SiMe2Cl2 adsorbed on Si(100)-(2×1), with one Cl on each dimer atom, coverage 0.85 per nm², intact; rev-vdW-DF2//r2SCAN+rVV10 (remark: not checked against measurements); E_ads (negative for stable adsorption) -0.28 eV
OH-terminated amorphous Al2O3 (7.2 OH nm⁻²), surface O atom (bonded to H and 2 Al; donating an H bond to O; 3.4 Å below the adsorbate-free surface's top heavy atom) beside reacted HF (split into F (on Al) and H (on O)), surface coverage 0.90 nm⁻²; r2SCAN ΔSCF on r2SCAN+rVV10 geometries (remark: its lab check passed, but had no case like this; one small patch, and a learned potential made the glass; the surface is metastable, as it has a lower form; other products may be lower); binding energy Eb of the oxygen 1s level with respect to the vacuum level of the surface without adsorbates (calibrated to one measured line) 537.07 eV; O 1s core-level shift with respect to the substrate line 1.04 eV; initial-state component of the O 1s binding energy shift with respect to the substrate line 0.49 eV; final-state contribution to the O 1s core-level shift relative to the substrate peak 0.55 eV